Crystal & Symmetry & System & Theory & Remark & Result \\
\hline
orthorhombic Fe$_{5}$Co$_{5}$PtNi & No. 44 & - & PBEsol & - & DOS near E$_{F}$ (about ±0.4 eV) 0.848 states/eV per atom; spin polarisation near the Fermi level -56.22 %; largest on-site spin moment 2.918 μB \\
Y2MnPt3Si4 & P-4m2 & neutral Si-on-Pt antisite (4-fold site), 30-atom cell & PBEsol & - & DOS near E$_{F}$ (about ±0.4 eV) 0.509 states/eV per atom; spin polarisation near the Fermi level -18.07 %; total magnetic moment per cell 7.204 μB; largest on-site spin moment 2.557 μB \\
tetragonal Mg$_{2}$IrSi$_{2}$ & No. 127 & - & r2SCAN & - & DOS near E$_{F}$ (about ±0.4 eV) 0.163 states/eV per atom \\
Cu2Al3 & P-3m1 & Rh substituting for Cu, 1 in 18 & vdW-DF2 & - & DOS near E$_{F}$ (about ±0.4 eV) 0.267 states/eV per atom \\
alpha-molybdenum diboride & No. 191 & Pd incorporated on the Mo sublattice, 12.5% Pd & LDA & - & DOS near E$_{F}$ (about ±0.4 eV) 0.423 states/eV per atom \\
Ta$_{2}$GaC MAX phase & - & Sn incorporated on the Ta sublattice, 1 in 16 & MS-PBEl & - & DOS near E$_{F}$ (about ±0.4 eV) 0.359 states/eV per atom \\
monoclinic Sc$_{6}$As$_{3}$PS$_{2}$ & No. 12 & neutral P-on-As antisite (site 1 of 2), 36-atom cell & SG4 & - & DOS near E$_{F}$ (about ±0.4 eV) 0.306 states/eV per atom \\
monoclinic Ta$_{5}$C$_{2}$N$_{3}$ & No. 8 & Zr incorporated on the Ta sublattice (site 5 of 5), 1 in 15 & PBEsol & - & DOS near E$_{F}$ (about ±0.4 eV) 0.470 states/eV per atom \\
orthorhombic Sr$_{2}$Zn$_{5}$Ge$_{3}$ & No. 35 & Al incorporated on the Zn sublattice (next to 1 Ge and 4 Zn), 1 in 15 & TM & - & DOS near E$_{F}$ (about ±0.4 eV) 0.246 states/eV per atom \\
cubic RhSn$_{2}$ & No. 225 & Al incorporated on the Sn sublattice, 1 in 16 & r2SCAN+SOC & - & DOS near E$_{F}$ (about ±0.4 eV) 0.394 states/eV per atom \\
ScCuGa2 & P4/mmm & - & PBEsol & - & DOS near E$_{F}$ (about ±0.4 eV) 0.492 states/eV per atom \\
rhombohedral CaNi$_{4}$O$_{8}$ & No. 166 & Cu incorporated on the Ni sublattice (site 1 of 2), 1 in 8 & PBEsol & doubtful & DOS near E$_{F}$ (about ±0.4 eV) 0.603 states/eV per atom; total magnetic moment per cell 0.005 μB; largest on-site spin moment 1.238 μB; spin polarisation near the Fermi level 11.55 % \\
tetragonal TiTa$_{2}$Ru$_{5}$Al$_{2}$ & No. 123 & Fe incorporated on the Ru sublattice (next to 8 Al), 4% Fe & LDA & - & DOS near E$_{F}$ (about ±0.4 eV) 0.464 states/eV per atom \\
trigonal Hf$_{3}$Fe$_{2}$In$_{3}$ & No. 157 & - & HSE12 & - & DOS near E$_{F}$ (about ±0.4 eV) 0.499 states/eV per atom \\
Nb5Ir7 & Pmm2 & Fe substituting for Ir (site 5 of 5), 1 in 14 & r2SCAN & - & DOS near E$_{F}$ (about ±0.4 eV) 0.790 states/eV per atom; spin polarisation near the Fermi level -1.57 %; total magnetic moment per cell 2.698 μB; largest on-site spin moment 2.839 μB \\
orthorhombic MgLa$_{2}$ & No. 69 & - & LDA & - & DOS near E$_{F}$ (about ±0.4 eV) 1.275 states/eV per atom \\